CoRuPd (R-3m); r²SCAN; formation energy per atom 0.10 eV atom⁻¹
Bi2MgO4 (P42/mbc); r²SCAN; computed direct band gap 2.79 eV